Calculated properties

## Na<sub>3</sub>P<sub>3</sub>O<sub>9</sub>·6H<sub>2</sub>O (P-1)
r²SCAN+rVV10 shifted to the HSE06 gap results
threshold energy for direct absorption of 1 per micrometer: 7.58 eV
calculated absorption onset energy minus bandgap: 0.47 eV
threshold energy for direct absorption of 10 per micrometer: 9.05 eV
direct absorption coefficient at 589 nm: 0.00 per μm
ideal solar cell efficiency for a 0.5 μm thick absorber with direct absorption only: 0.0 %

## TlV<sub>2</sub>Cl<sub>6</sub> (C2/m)
r²SCAN+U+rVV10 results
ρ × λ (worst axis): 444 ×10⁻¹⁶ Ω m²
degree of spin polarization of the current: 100 %

## Zr2WB6 (P6/mmm)
r2SCAN results
Fermi-level density of states g(E<sub>F</sub>) in the presence of SOC: 0.27 per eV per atom
atomisation energy per atom including spin-orbit effects: 6.94 eV per atom

## Li<sub>3</sub>Ir<sub>2</sub>H<sub>9</sub> (P6<sub>3</sub>/mmc)
r²SCAN shifted to the HSE06 gap results
threshold energy for direct absorption of 1 per micrometer: 3.07 eV
calculated absorption onset energy minus bandgap: 0.14 eV
threshold energy for direct absorption of 10 per micrometer: 3.25 eV
direct absorption coefficient at 589 nm: 0.00 per μm
ideal solar cell efficiency for a 0.5 μm thick absorber with direct absorption only: 3.7 %

## ScInO<sub>3</sub> (Pnma)
r2SCAN results
splitting of the top two valence bands: 0.04 eV

## Ba<sub>2</sub>CdAsP (Cmc2<sub>1</sub>)
HSE06 results
calculated direct band gap: 1.15 eV
bandgap calculated with spin–orbit coupling (SOC): 1.13 eV

## Sc<sub>2</sub>Ga<sub>2</sub>Sn (P4/mbm)
r2SCAN results
minimum Ga–Ga interatomic distance: 2.44 Å
nearest-neighbour Ga–Sn distance: 2.75 Å
nearest-neighbour Sc–Ga distance: 2.87 Å

## NaMnFeS<sub>3</sub> (P2<sub>1</sub>/m)
r2SCAN results
manganese 3d occupation number per atom: 5.3
centroid of the occupied Mn 3d PDOS (E<sub>F</sub> = 0): -3.30 eV
iron 3d occupation number per atom: 6.3
centroid of the occupied Fe 3d PDOS (E<sub>F</sub> = 0): -3.96 eV
sulfur 3p occupation number per atom: 4.9
centroid of the occupied S 3p PDOS (E<sub>F</sub> = 0): -3.49 eV